{"compound": "LaRhPdSbAs", "space_group": "P4/nmm, no. 129", "method": "r²SCAN", "average Bader charge of La [e]": 1.62, "average Bader charge of Rh [e]": -0.86, "average Bader charge of Pd [e]": -0.41, "average Bader charge of Sb [e]": 0.15, "average Bader charge of As [e]": -0.51}
{"compound": "α-Zn3(PO4)2", "space_group": "C2/c", "method": "r²SCAN", "dE_g/dP [meV/GPa]": 38.4, "calculated band gap volume deformation potential [eV]": -1.16, "calculated a_V (lowest direct gap) [eV]": -1.16, "bulk modulus of elasticity [GPa]": 30.3}
{"compound": "CaCr2HfO6", "space_group": "R3", "method": "r2SCAN+U", "in-plane (ab) hole effective mass [m0]": 12, "hole effective mass along the c axis [m0]": 42}
{"compound": "Ag3Al4", "space_group": "I4mm, no. 107", "method": "r²SCAN", "mean Bader atomic volume of silver [Å3]": 19.2, "mean Bader atomic volume of aluminum [Å3]": 14.3}